Crystal	System	Functional	Remark	Average C–O bond length over 4 bonds to the defect C [Å]
monoclinic HfO2	carbon in an interstitial position (C_i), charge +4, C1 symmetry	RPBE at r²SCAN's lattice	the structure may be metastable in r2SCAN	1.413